DFT results

[MACE-MPA-0 (machine-learned potential)] trigonal Ca3Pd2Ga3Ge (P31m, #157), V_{Ga}[0] center, vs. pure elements, 27 atoms/cell: defect formation energy = 0.99 eV
[OFR2] trigonal ZrNb2Si2C5 (P3m1, #156), P_{Si} center (site 2 of 2), 1/8 substitution (remark: doubtful: it includes the strain energy of another functional's geometry): substitution energy = 1.13 eV
[PBEsol] rhombohedral AgF2H (R-3m, #166), (11-20)-oriented surface, slab thickness = 3.7 Å: ionization potential = 6.43 eV
[LDA] tetragonal TaAu (P4/mmm, #123), (101)-oriented surface, slab thickness = 11.8 Å: calculated band gap = 0.00 eV
[PET-MAD-S 1.6 (machine-learned potential)] tetragonal Ta2Se (P4/nmm, #129), B_{Se} center, 1/8 substitution (remark: doubtful: it includes the strain energy of another functional's geometry): substitution energy = 1.61 eV
[HISS] ScAu5 (P-62m), (10-10) surface, 17.3 Å film: calculated band gap = 0.00 eV
[r2SCAN+SOC] tetragonal Au5AgSb (P4/mmm, #123), As_{Sb} center, 1/4 substitution: density of states within about 0.4 eV of the Fermi level = 0.367 states/eV per atom
[sX-LDA] BaPb2Nb2O8 (R3m): calculated band gap = 4.62 eV
[HSE06] rhombohedral Ga2Al2N3P (R3m, #160), Ge_{Al} center (3-fold site), 1/8 substitution: density of states within about 0.4 eV of the Fermi level = 0.099 states/eV per atom
[HSE12s] tetragonal Ti4Zn (I4/mmm, #139), Ti_{Zn}[0] center, calculated in a cell of 25 atoms: density of states within about 0.4 eV of the Fermi level = 0.919 states/eV per atom
[N12] GeP, Si_{P} center in a sheet, 1/24 substitution (remark: doubtful: it includes the strain energy of another functional's geometry): substitution energy = 1.59 eV
[HISS] orthorhombic EuHfS3 (Pnma, #62), (100)-oriented surface, slab thickness = 14.1 Å: largest spin moment on one atom = 6.921 μB
[HSE06] Y2Sc2CSn2 (I4/mmm), (001) surface, 15.5 Å film (remark: doubtful: the run may have ended in a false, metastable or unconverged electronic or spin state): ionization potential = 3.30 eV
[rVV10] monoclinic Zr2VTe6 (C2/m, #12): mean distance from Zr to its 6 nearest neighbours = 2.916 Å
[PET-OMat-S (machine-learned potential)] PtGeTe (P213), (001) surface, 6.3 Å film: surface energy = 0.60 J/m²
[PBEsol] cubic RhPtNiGa (F-43m, #216), Ru_{Pt} center, 1/8 substitution: density of states within about 0.4 eV of the Fermi level = 1.112 states/eV per atom, spin polarisation near the Fermi level = -38.56 %, net spin moment of the cell = 8.82 μB, largest spin moment on one atom = 0.835 μB
[r2SCAN] tetragonal Hf8FeCoZn2 (I4/mmm, #139): density = 12.45 g/cm³, mean distance to the nearest neighbour = 2.822 Å, lattice constant a = 4.521 Å, lattice constant c = 21.84 Å, mean distance from Fe to its 8 nearest neighbours = 2.751 Å, mean distance from Co to its 8 nearest neighbours = 2.751 Å
[LDA] hexagonal VMo2CrN4 (P-6m2, #187), (11-20)-oriented surface, slab thickness = 4.1 Å (remark: doubtful): density of states within about 0.2 eV of the Fermi level = 0.629 states/eV per atom
[BEEF-vdW] rhombohedral MgCd4Se2Te3 (R3m, #160) (remark: doubtful: it includes the strain energy of another functional's geometry): energy of formation = -0.58 eV per atom
[r2SCAN+rVV10] Sc4FeGa3 (P4/mmm): density of states within about 0.4 eV of the Fermi level = 0.365 states/eV per atom
[HSE06] tetragonal KNaEuNbO5 (P4/nmm, #129): calculated gap between filled and empty levels = 3.567 eV, largest spin moment on one atom = 6.005 μB
[HSE06] Ta2WO6 (P42/mnm), (001) surface, 4.2 Å film: calculated band gap = 0.00 eV
[LDA] triclinic CrSnS2 (P-1, #2): density of states within about 0.4 eV of the Fermi level = 0.493 states/eV per atom, largest spin moment on one atom = 2.716 μB
[HSE06] FeAs4 (C2/m), Se substituting for As (next to 3 As and 1 Fe), 1 in 24: calculated widest gap near the Fermi level = 0.350 eV, calculated gap between filled and empty levels = 0.000 eV